Calculated properties

With r2SCAN meta-GGA, we obtain for Y2In3 [Fdd2] an Im ε_inter at ħω = 3 eV of 15 and an Im ε_inter at ħω = 5 eV of 8.0. Calculations on RuPdZnGa [Pmmm] with r2SCAN meta-GGA yield a mean Bader effective charge QB of Ru of -0.47 e, a mean Bader effective charge QB of Pd of -0.52 e, a mean Bader effective charge QB of Zn of 0.45 e and a mean Bader effective charge QB of Ga of 0.53 e.